Simulation summary

According to detailed balance with unit sticking on rev-vdW-DF2, Al(EtCp) adsorbed on Al/Ru-terminated RuAl(110) (remark: this method missed its lab check on binding energies) has a base-10 logarithm of the desorption rate constant in s⁻¹ at 200 °C of -15.7, a base-10 logarithm of the desorption rate constant in s⁻¹ at 300 °C of -9.8 and a base-10 logarithm of the desorption rate constant in s⁻¹ at 400 °C of -5.7.
At the detailed balance with unit sticking on rev-vdW-DF2 level, CH3C(CH2)NH2 on the θ-CuAl2(101) surface terminated by Al and Cu (remark: this method missed its lab check on binding energies) shows a base-10 logarithm of the desorption rate constant in s⁻¹ at 200 °C of 7.3, a base-10 logarithm of the desorption rate constant in s⁻¹ at 300 °C of 8.9 and a base-10 logarithm of the desorption rate constant in s⁻¹ at 400 °C of 10.0.
According to detailed balance with unit sticking on rev-vdW-DF2, N(CH3)3 on the Al-terminated (10-11) surface of Ni2Al3 (remark: this method missed its lab check on binding energies) has a base-10 logarithm of the desorption rate constant in s⁻¹ at 200 °C of 6.1, a base-10 logarithm of the desorption rate constant in s⁻¹ at 300 °C of 7.9 and a base-10 logarithm of the desorption rate constant in s⁻¹ at 400 °C of 9.2.
According to detailed balance with unit sticking on optB88-vdW//rev-vdW-DF2, CH2C(OH)CHCO/Rh(100) (remark: the same calculation in rev-vdW-DF2 missed its lab check on binding energies) has a base-10 logarithm of the desorption rate constant in s⁻¹ at 200 °C of -15.6, a base-10 logarithm of the desorption rate constant in s⁻¹ at 300 °C of -9.4 and a base-10 logarithm of the desorption rate constant in s⁻¹ at 400 °C of -5.1.
At the detailed balance with unit sticking on optB88-vdW//rev-vdW-DF2 level, CH2CHCHCH2/Ir(100) (remark: the same calculation in rev-vdW-DF2 missed its lab check on binding energies) shows a base-10 logarithm of the desorption rate constant in s⁻¹ at 200 °C of -12.3, a base-10 logarithm of the desorption rate constant in s⁻¹ at 300 °C of -7.0 and a base-10 logarithm of the desorption rate constant in s⁻¹ at 400 °C of -3.2.
At the detailed balance with unit sticking on optB88-vdW//rev-vdW-DF2 level, Al(CH2CHCH2)Cl2 on the Al-terminated (100) surface of NiAl (remark: the same calculation in rev-vdW-DF2 missed its lab check on binding energies) shows a base-10 logarithm of the desorption rate constant in s⁻¹ at 200 °C of -15.5, a base-10 logarithm of the desorption rate constant in s⁻¹ at 300 °C of -9.4 and a base-10 logarithm of the desorption rate constant in s⁻¹ at 400 °C of -5.1.
At the detailed balance with unit sticking on r2SCAN+rVV10//rev-vdW-DF2 level, CH3I on Al-terminated D0₂₃-ZrAl3(110) (remark: the same calculation in rev-vdW-DF2 missed its lab check on binding energies) shows a base-10 logarithm of the desorption rate constant in s⁻¹ at 200 °C of 9.9, a base-10 logarithm of the desorption rate constant in s⁻¹ at 300 °C of 10.7 and a base-10 logarithm of the desorption rate constant in s⁻¹ at 400 °C of 11.2.
According to detailed balance with unit sticking on r2SCAN+rVV10//rev-vdW-DF2, Zn(C2H5)(acac)/Pt(111) (acac: acetylacetonate) (remark: the same calculation in rev-vdW-DF2 missed its lab check on binding energies; a bond is so stretched that an adsorbate may be little more than its pieces; a pose with a barely broken bond is lower; some starts fell apart, so it may be short-lived) has a base-10 logarithm of the desorption rate constant in s⁻¹ at 200 °C of -14.1, a base-10 logarithm of the desorption rate constant in s⁻¹ at 300 °C of -8.2 and a base-10 logarithm of the desorption rate constant in s⁻¹ at 400 °C of -4.0.
According to detailed balance with unit sticking on optB88-vdW//rev-vdW-DF2, I adatom on Si-terminated Mo5Si3(110) (remark: the same calculation in rev-vdW-DF2 missed its lab check on binding energies) has a base-10 logarithm of the desorption rate constant in s⁻¹ at 200 °C of -18.2, a base-10 logarithm of the desorption rate constant in s⁻¹ at 300 °C of -12.6 and a base-10 logarithm of the desorption rate constant in s⁻¹ at 400 °C of -8.6.
According to detailed balance with unit sticking on r2SCAN+rVV10//rev-vdW-DF2, Al(CH3CH(CH2)CH3)2(Me-amd) adsorbed on Al/Cu-terminated η2-CuAl(001) (axes b < c < a) (Me-amd: N,N'-dimethylacetamidinate) (remark: the same calculation in rev-vdW-DF2 missed its lab check on binding energies; some starts fell apart, so it may be short-lived) has a base-10 logarithm of the desorption rate constant in s⁻¹ at 200 °C of 0.2, a base-10 logarithm of the desorption rate constant in s⁻¹ at 300 °C of 4.1 and a base-10 logarithm of the desorption rate constant in s⁻¹ at 400 °C of 6.7.
According to detailed balance with unit sticking on rev-vdW-DF2, Ti(CH3CH(CH3)O)4 adsorbed on Si/Ti-terminated C54-TiSi2(131) (axes a < b < c) (remark: this method missed its lab check on binding energies) has a base-10 logarithm of the desorption rate constant in s⁻¹ at 200 °C of -17.5, a base-10 logarithm of the desorption rate constant in s⁻¹ at 300 °C of -10.8 and a base-10 logarithm of the desorption rate constant in s⁻¹ at 400 °C of -6.0.